First-principles data

Calculations on Si on Ga's site next to Zn on Ga's site in InGaZnO4 (P2/m) (Ga and Zn ordered in rows, charge +1, spin 1/2, about C1 symmetry, nucleus: Zn with 5 O at 1.95 to 2.17 Å, part of the defect, 2.15 Å from the atom with the most spin) with HSE06 yield an integrated spin magnetization in the atom's Voronoi volume of -0.004 electrons, a site-projected net spin of s character (PAW sphere) of -0.002 electrons, a p-projected spin magnetization within the atom's PAW sphere of -0.004 electrons and a d-orbital spin population in the atom's PAW sphere of 0.003 electrons.

Calculations on the step along [-12-10] (that of faces tilted towards (0001)) on the (10-11) surface of Ru (P63/mmc) (7-fold coordinated Ru atom (cutoff 3.15 Å) on the unreconstructed (20-23) vicinal surface, monolayer-high steps, 10.8 Å wide terraces with closely spaced top two planes, edge termination second lowest in PBEsol energy, with 7-fold coordinated Ru as its least coordinated atom) with PBEsol yield an outward displacement from the bulk position normal to the vicinal surface of -0.13 Å, an average relative bond-length change Δd/d_bulk of -2.4 % and an occupied d-band center relative to the Fermi level of -2.51 eV.

Calculations on Mg_Mo in free-standing monolayer 2H-MoTe2 with r2SCAN+rVV10 (remark: a lower bound, as the guest's own compounds aren't counted; not checked against measurements) yield a formation energy E_f of the neutral defect in the Mo-rich limit, relative to hcp Mg of 2.03 eV and a formation energy E_f of the neutral defect in the Te-rich limit, relative to hcp Mg of 1.37 eV.

With ωB97X-D3(BJ), we obtain for the reactant adduct in the vapor-phase protolysis step ScBr3 + N2H4 → Sc(NH2NH)Br2 + HBr (singlet spin state) a S − ΣS(free reactants) at 298 K, 1 bar of -147.9 J/(mol K) and a net Hirshfeld charge on the first reactant moiety of -0.44 e.

Calculations on removal of one neutral hydrogen atom from gaseous SnH2(CO)⁻ to leave SnH(CO)⁻ with ωB97M-V//ωB97X-D3(BJ) (remark: not checked against measurements) yield an E_diss at 0 K of 2.17 eV.

Calculations on planar-constrained hexagonal h-GaN with 25% of the cations replaced by Ca and 12.5% by Ta (σ = 0, single SQS configuration, Ga30Ca12Ta6N48) with PBEsol (remark: not checked against measurements) yield a relative energy with respect to the wurtzite phase of 193.3 meV per formula unit.

Calculations on a Se vacancy with added O near the interface of amorphous HfO2 on monolayer WSe2 (1.6 Å into the monolayer WSe2 from interface 1) with HISS (remark: one site in one model; shallow levels aren't counted) yield a charge state stable throughout the bandgap of single-layer WSe2 of 0.00 e.

With transition-state theory on r2SCAN+rVV10, we obtain for the reaction N-H* + MoO2(acac)2 → N-MoO2(acac)* + Hacac (MoO2(acac)2 = bis(acetylacetonato)dioxomolybdenum) at a full inhibitor layer of acetic acid (bound by AcOH + NH2* → C2H3O2* + NH3; 4.3 per nm²), less one molecule per cell, on a-Si3N4 with 4.3 NH2/nm² and 4.3 NH/nm² (10 Pa gas pressure, 1.16 nm² cell) (remark: not checked against measurements; crowded by its periodic images; its edge-sharing tetrahedra may be unusually reactive; one patch of a glass that a learned potential made; the slab has a lower form; with estimated vibrations) an Ea(from adsorbed state, 250 °C) in the Arrhenius rate law of 1.28 eV, a log₁₀ of the Arrhenius prefactor for the surface reaction starting from the adsorbed state, in s⁻¹, at 250 °C of 10.7 and a log10 of the first-order rate constant for reaction of the adsorbed species, in s⁻¹, at 250 °C of -1.6.

With DD-PBE0 on HSE06 geometries, we obtain for a complex of a substitutional carbon dopant and the hydrogen interstitial in Si (charge 0, spin 1/2, about C3v symmetry, nucleus: Si with 4 Si at 2.31 to 2.35 Å, 2.31 Å from the atom with the most spin, mean of 3 alike) (remark: the isotropic part lacks core polarization) a Fermi-contact hyperfine coupling a for silicon-29 of 11.9 MHz and an A_dip(²⁹Si) (A∥ = A_iso + 2A_dip) of 0.93 MHz.

Calculations on gaseous Zr(NCO)4 with PBE0-D3(BJ) yield an electric dipole moment of 0.01 D, an energy of the highest-lying occupied molecular orbital of -9.08 eV, a calculated HOMO-LUMO energy gap of 6.45 eV, an E_ZPE of 139.6 kJ mol⁻¹, an entropy at 298 K and standard pressure of 503 J/(mol K) and a harmonic wavenumber of the most intense infrared absorption of 2327 1/cm.

Calculations on Zn on Mo's site at the top of the slip by 1/2[11-1] on (112) in Mo (Im-3m) with r2SCAN yield a Bader charge of Zn at the site nearest the fault plane of -0.25 e, a distance between zinc and its closest atom, for Zn on the site nearest the fault plane of 2.674 Å, a Bader charge of Zn far from the fault of -0.15 e, a shortest interatomic distance to Zn at a site far from the fault of 2.756 Å and a relaxation volume at a bulk-like site far from the fault plane of -1.6 Å^3.

Calculations on a 4-atom molybdenum nucleus on the clean α-MoO3(010) surface (adsorption only, no surface reaction) with r2SCAN+rVV10 (remark: this method missed its lab check; an atom lies within the surface; a larger cell may hold a lower, longer shape; the program warned about an electronic state; the flat form isn't level) yield an energy of the heaped or upright form less the flat-lying form of -0.85 eV.

Calculations on CH3CHO* dissociation to CH3CO* + H* over the Ru/Si-terminated CsCl-type RuSi(110) slab with r2SCAN+rVV10//rev-vdW-DF2 (remark: the same calculation in rev-vdW-DF2 missed its lab check) yield an Ea from the adsorbed reactant of 0.32 eV and a transition-state energy relative to the gas-phase reactant of -0.49 eV.

Calculations on tetragonal YC2 (I4/mmm) with PBEsol (remark: not checked against measurements) yield a Sharvin conductance per unit area through the (001) plane of 0.839 ×10¹⁵ S/m², a Sharvin conductance per unit area through the (100) plane of 0.698 ×10¹⁵ S/m², a Sharvin conductance per unit area through the (110) plane of 0.647 ×10¹⁵ S/m², a Sharvin conductance per unit area through the (101) plane of 0.742 ×10¹⁵ S/m², a Sharvin conductance per unit area through the (111) plane of 0.683 ×10¹⁵ S/m² and a ⟨G/A⟩ in the ballistic limit, averaged over all plane normals of 0.737 ×10¹⁵ S/m².

Calculations on the gas-phase dissociation ZnMe(OEt) → Zn(OEt) + CH3 with r2SCAN-D4//ωB97X-D3(BJ) (remark: not checked against measurements) yield a bond dissociation energy (BDE) at 0 K of 3.00 eV.

With ωB97M-V/C-PCM//B3LYP-D4, we obtain for the aqueous cleavage of the Si-Cl bond of Si(SiH3)3-Cl (a cluster model of silicon after a halogen's etch) by H3PO4 (3 further explicit waters, etchant at 1 mol/L, associative path) (remark: this method missed its lab check; rough, as its top isn't a saddle) a ΔG‡ at 25 °C (maximum rise in G from the reactants or any prior minimum) of 54.3 kJ mol⁻¹ and a log₁₀(k_TST/s⁻¹) per bond (25 °C, [etchant] = 1 M) of 3.3.

With DD-PBE0, we obtain for V_O in a-In-Ga-Zn-O (In:Ga:Zn = 10:1:1) (structure 4, 177 atoms per cell) (remark: a learned potential made the glass; not checked against measurements) an energy separation EC − ET for the +2/0 transition between the lowest-energy sites of the two charge states of -0.36 eV.

Calculations on the gas-phase reaction Ge(hmds)2 + HF → GeF(hmds) + SiMe3(NHSiMe3) (hmds: bis(trimethylsilyl)amido) with ωB97M(2)//PBE0-D3(BJ) (remark: not checked against measurements) yield a reaction enthalpy at 298 K of -86.5 kJ mol⁻¹.

Calculations on the product complex for the gas-phase protonolysis reaction RhCl(CO)2 + HI → RhI(CO)2 + HCl (singlet spin state) with ωB97X-D3(BJ) yield a r(Rh–Cl) of the scissile bond of 2.45 Å, a Rh-Cl Mayer bond order (bond broken by the reaction) of 0.40, a r(H–I) of the scissile bond of 2.52 Å, a H-I Mayer bond order (bond broken by the reaction) of 0.12, a distance between the Rh and I atoms that become bonded in the reaction of 2.61 Å and a Mayer bond index of the Rh-I bond that the reaction creates of 0.72.

With RPBE ΔSCF on r2SCAN+rVV10 geometries, we obtain for a Si atom (in C3H9Si; bonded to 3 C, and to 3 W of the surface) of reacted SiMe3Cl (split into C3H9Si (on W) and Cl (on W)) on clean W(110) (adsorbed at an areal density of 0.88/nm²) (remark: its lab check passed, but had no case like this; other products may be lower) an EB(Si 2p3/2) (EF = 0, calibrated to one experimental line) of 99.91 eV.

Calculations on an O atom (in C6H20HfN3O3Zr; bonded to H, Zr and Hf) of the adsorbed product of the step Zr-O-H* + Hf(NMe2)4 → Zr-O-Hf(NMe2)3* + HNMe2 (earlier: ZrCl4 binds at O-H and loses Cl as HCl, then H2O replaces the grafted group's Cl with OH, releasing HCl (three times)) on α-cristobalite SiO2(101) with 4.9 Q³ silanols/nm² (adsorbed at an areal density of 0.61/nm²) with HSE06 ΔSCF on r2SCAN+rVV10 geometries (remark: not checked against measurements; the product may have lower forms) yield an O 1s chemical shift referenced to the oxygen atom bonded to 2 H in the free H2O molecule of -2.21 eV.

With harmonic transition-state theory on optB88-vdW//rev-vdW-DF2, we obtain for Al(C2H5)2Cl(a) → Al(C2H5)2(a) + Cl(a) on RhAl(110)-Al/Rh (remark: the same calculation in rev-vdW-DF2 missed its lab check on barriers) a log10 of the forward rate coefficient in s⁻¹ at 200 °C of 11.9, a log10 of the forward rate coefficient in s⁻¹ at 300 °C of 12.2, a log10 of the forward rate coefficient in s⁻¹ at 400 °C of 12.5, a log10 of the reverse rate constant in s⁻¹ at 300 °C, per site at unit coverages of 12.9 and a log10 of the probability of reaction per surface impingement from the gas at 300 °C of 0.0.

With r2SCAN, we obtain for a Ga atom (bonded to 5 O; 3.56 Å from the defect) at interstitial H (charge +1; as a hydroxyl; nearest metals Ga at 2.3 Å, Zn at 2.5 Å, Ga at 2.5 Å, Ga at 2.5 Å and Zn at 2.8 Å) in amorphous phase of In-Ga-Zn-O with 1:4:1 cation stoichiometry (remark: not checked against measurements; a learned potential made the glass; without the cell's charged background, about 0.2 eV higher per unit of positive charge; with the core hole its sign may differ) an initial-state Ga 1s binding energy relative to the average for gallium in the defect-free film of -0.16 eV and an initial-state contribution to the Ga 1s binding energy shift, referenced to the same atom with no defect present of -0.06 eV.

Calculations on a surface Ni atom (bonded to 6 Al and 4 Ni, and to I of the adsorbate; 0.2 Å below the adsorbate-free surface's top heavy atom; one of 6 alike) beside reacted SiI4 (split into Si (on Al and Ni) and 4 × I (on Al and Ni)) on bare, unpassivated (110) NiAl (adsorbed at an areal density of 1.08/nm²) with RPBE ΔSCF on r2SCAN+rVV10 geometries (remark: its lab check passed, but had no case like this; other products may be lower) yield an EB(Ni 2p3/2) (EF = 0, calibrated to one experimental line) of 852.80 eV and a Ni 2p3/2 chemical shift referenced to the substrate's own Ni 2p3/2 line of -0.07 eV.

With HSE06, we obtain for palladium diffusing interstitially in α-Al2O3 (path: the lowest for long-range travel within one plane, charge 0) (remark: not checked against measurements) a lowest eigenvalue of the saddle-point elastic dipole tensor relative to the orientation-averaged ground state (positive for lattice expansion) of -0.8 eV, a ΔP2 (ΔP1 ≤ ΔP2 ≤ ΔP3), principal values of the saddle-point elastic dipole minus the orientation-averaged ground-state dipole, positive = expansive of 5.3 eV and a max. principal value of the migration dipole tensor, transition state minus orientational average of the ground state (> 0 for expansion) of 16.8 eV.

With PBEsol at r2SCAN's lattice, we obtain for a complex of a nitrogen-for-oxygen substitution and the hydrogen interstitial in hexagonal La2O3 (P-3m1) (charge 0, at a 6-fold site of O, C3v symmetry) a H···A distance (A = nearest acceptor faced by the defect H, here O) of 2.555 Å and a d(N–H) at the defect of 1.036 Å.

Calculations on the gas-phase ion-pair formation e⁻ + As(SiMe3)Cl2 → As(SiMe3)Cl⁺ (rearranged) + Cl⁻ + e⁻ with r2SCAN-D4//ωB97X-D3(BJ) (remark: not checked against measurements) yield a thermodynamic threshold energy at 0 K of 7.51 eV.

Calculations on cation-anion co-doped bulk AlN in the graphite-like hexagonal phase (sheets held planar, Ca replacing 4.17% of cations and O replacing 4.17% of anions) (σ = 0, single SQS configuration, Al46Ca2N46O2) with LDA (remark: not checked against measurements) yield a unit-cell edge length a of 3.296 Å and a c lattice parameter of 4.152 Å.

With r2SCAN+rVV10, we obtain for a freestanding (111)-oriented monoclinic HfO2 (P21/c) thin film with a thickness of 5 cation layers (1 H2O adsorbed on each surface per 49 Å² cell) (remark: not checked against measurements) a mean bond length in cation plane 1 from each surface, averaged over both sides of 2.111 Å, a mean bond length in cation plane 2 from each surface, averaged over both sides of 2.120 Å and a mean bond length in cation plane 3 from each surface, averaged over both sides of 2.123 Å.

With HSE06 on r2SCAN geometries, we obtain for an O atom (bonded to 2 In and 1 Ga; 2.86 Å from the defect) at an O vacancy holding one H (charge -1; as H on metal; the missing O was bonded to 3 In; nearest metals In at 1.6 Å, In at 2.1 Å, Ga at 3.1 Å, In at 3.5 Å and In at 3.6 Å) in amorphous In-Ga oxide (In:Ga = 1:1) (remark: such values missed their lab check; a learned potential made the glass; it may ionize in a larger cell; metals trap two of the electrons, and in HSE06 such forms are almost never as stable as charge +1) a ¹⁷O quadrupole coupling constant (C_Q) of 5.19 MHz.

Calculations on a pair of neutral Li and Rh atoms in vacuum (lowest state identified, spin-unrestricted SCF) with scalar-relativistic r2SCAN yield a number of spin-up minus spin-down electrons with the atoms 0.1 Å apart of 0.00, a number of spin-up minus spin-down electrons with the atoms 0.125 Å apart of 0.00, a number of spin-up minus spin-down electrons with the atoms 0.15 Å apart of 0.00, a number of spin-up minus spin-down electrons with the atoms 0.2 Å apart of 0.00, a number of spin-up minus spin-down electrons with the atoms 0.25 Å apart of 0.00 and a number of spin-up minus spin-down electrons with the atoms 0.3 Å apart of 0.00.

Calculations on missing O atom near the interface of amorphous ZrO2 with amorphous SiO2 (at a depth of 2.7 Å in amorphous ZrO2 from interface 1, 3-fold coordinated by Zr) with TASK (remark: one site in one model; the glass itself may hold the carrier; includes a wider rearrangement of the stack; not converged with the cell's size; the same calculation in HSE06 missed its lab check) yield an E(+1/0) − EV, with EV of amorphous ZrO2 of 4.23 eV.